Computed values

| crystal | symmetry | case | theory | remark | result | experiment |
|---|---|---|---|---|---|---|
| Ti3Al | P63/mmc | (10-10) surface, 19.7 Å film | r2SCAN | - | WF 3.4 eV | - |
| Al$_{5}$CuMn$_{4}$ | P4/mmm | (110) surface plane, t$_{film}$ = 7.8 Å | HSE06 | doubtful | WF 4.6 eV | - |
| Sc6O5 | C2/m | F substituting for O (site 3 of 3), 1 in 15 | OFR2 | doubtful: it includes the strain energy of another functional's geometry | substitutional energy 2.3 eV | - |
| Pt$_{2}$Pd$_{2}$Zr$_{3}$As$_{4}$ | Fmm2 | - | HSE06 | - | Zr$_{3}$Pt$_{4}$As$_{4}$–Zr$_{3}$Pd$_{4}$As$_{4}$ mixing energy (I$\bar{4}$2m endmembers as reference) 0.012 meV atom⁻¹ | - |
| RuSbS | P2$_{1}$ | - | AK13 | - | electron effective mass m* 1.75 m_0 | - |
| CaIrIn2 | Cmcm | (010) surface, 10.4 Å film | PBEsol | - | calculated bandgap 0.0 eV | - |
| VLi$_{3}$OF$_{5}$ | P1 | neutral Li vacancy defect (site 1 of 3), 30-site supercell, all Δμ = 0 relative to the elemental phases | PBEsol | - | E$_{f}$ 3.2 eV | - |
| galena (PbS) | Fm$\bar{3}$m | - | r2SCAN | - | incompressibility 58 GPa | bulk modulus = 52.8 GPa |
| NiSrF$_{6}$ | R$\bar{3}$m | - | r2SCAN | - | E$_{form}$ -2.7 eV atom⁻¹ | - |
| Ag$_{2}$Au$_{9}$Sr$_{3}$ | C2/m | neutral Ag-on-Au antisite (8-fold site), 28-site supercell | MS-B86bl | - | electronic density of states near the Fermi level (within about 0.4 eV) 0.283 states/eV per atom | - |
| ZnCPN | Fdd2 | - | PBEsol | - | cell volume per atom 18 A^3/atom | - |
| Zr$_{2}$N$_{2}$O | I4/mmm | (100) surface plane, t$_{film}$ = 12.0 Å | HSE06 | - | calculated bandgap 3.1 eV | - |
| TiFe$_{3}$Bi$_{3}$PbO$_{12}$ | P1 | neutral O vacancy defect (site 10 of 12), 40-site supercell | r2SCAN | not the ground state | calculated max. energy gap near E$_{F}$ 0.583 eV; calculated HOMO-LUMO gap 0.000 eV | - |
| Zr$_{2}$Si | I4/mcm | Na-for-Si substitution, 1-in-8 replacement | r2SCAN | - | a-axis lattice constant 6.643 angstrom; unit-cell parameter c 5.387 angstrom; mean distance between the dopant and its 10 nearest neighbours 2.900 angstrom; relative change in volume per atom 2.098 % | - |
| SrScAgSSe2 | Cmcm | neutral Sc vacancy, 36-atom cell | HSE06 | - | calculated max. energy gap near E$_{F}$ 1.049 eV; calculated HOMO-LUMO gap 0.000 eV | - |
| In4GaAlSb6 | No. 156 | neutral missing In atom (site 1 of 4), 36-atom cell | LDA | - | calculated HOMO-LUMO gap 0.000 eV | - |
| Al$_{3}$ZnMg$_{3}$ | P6$_{3}$/m | Ga-for-Al substitution, 1-in-12 replacement | r²SCAN+SOC | doubtful | electronic density of states near the Fermi level (within about 0.4 eV) 0.350 states/eV per atom | - |
| AlGa$_{3}$In$_{2}$As$_{6}$ | Pmm2 | neutral In-on-Ga antisite (site 2 of 2), 48-site supercell, all Δμ = 0 relative to the elemental phases | PBEsol+D3(BJ) | doubtful: it includes the strain energy of another functional's geometry | E$_{f}$ 0.2 eV | - |
| Cu$_{13}$Pt$_{2}$ | P$\bar{1}$ | - | SG4 | doubtful: it includes the strain energy of another functional's geometry | E$_{form}$ -0.1 eV atom⁻¹ | - |
| Hf3NiO | Cmcm | - | r2SCAN | - | electronic density of states near the Fermi level (within about 0.4 eV) 0.609 states/eV per atom | - |
| GaNbZr | P4/nmm | (100) surface plane, t$_{film}$ = 3.8 Å | r²SCAN+D3(BJ)-ATM | - | electronic density of states near the Fermi level (within about 0.2 eV) 1.200 states/eV per atom | - |
| BaMoO4 | P21/m | (001) surface, 14.9 Å film | LDA | doubtful: it includes the strain energy of another functional's geometry | specific surface energy 0.4 J/m² | - |
| Ir$_{2}$Ta | P$\bar{1}$ | - | PBEsol | - | cell volume per atom 15 A^3/atom | - |
| Cd4ZnS4Te | I-4m2 | - | r2SCAN | - | cell volume per atom 26 A^3/atom | - |